Calculated properties

Within Meep, on r2SCAN, AgCa3Zn (Pmc2_1) is found to have a WGP extinction ratio at 365 nm of 6.8 dB and a transmission of the wire grid at 365 nm of 48 %.

Within r2SCAN+rVV10, chalcopyrite magnesium silicon arsenide is found to have a dh of 0.0 pC/N, a largest shear piezoelectric strain constant of 5.8 pC/N and a largest squared coupling factor of the thickness-shear mode of 0.7 %.

Within Boltzmann equation in r2SCAN+U, CuO10P2Ti2 (P2_1/c) (remark: without scattering by spins) is found to have a r2SCAN+U Boltzmann-transport phonon thermal conductivity anisotropy factor (highest/lowest direction) at T = 300 K of 1.26, a κ_lat along the lowest-conductivity axis (T = 300 K, BTE, r²SCAN+U) of 3.17 W/m·K, an orientation-averaged phonon thermal conductivity at T = 300 K from r²SCAN+U Boltzmann transport calculations of 3.64 W/m·K and an orientationally averaged lattice contribution to the thermal conductivity for a crystallite size of 50 nm at 300 K (DFT+U, r2SCAN functional) of 2.7 W/m·K.

Pd2SnY (Pnma) was studied in DFT-r2SCAN, where its heat of formation equals -0.9 eV/atom.

AgCuGeHgTe4 (I-4) (temperature: 150) was studied in Boltzmann equation in r2SCAN+rVV10, where its r2SCAN Boltzmann-equation mean phonon linewidth relative to frequency at 150 K equals 1.74 %.

spinel MnSc2Se4 was studied in DFT-r2SCAN, where its shear modulus μ equals 24 GPa and its Young's modulus (Y) equals 63 GPa.

Within DFT-r2SCAN, the (11-22) surface plane of Ca2GeO4 (calcium orthogermanate) (P-3m1) is found to have a surface formation energy of 1.1 J m-2.

The (10-2) surface plane of Dy2Hg3 (P2_1/m) was studied in DFT-r2SCAN, where its workfunction equals 3.5 eV.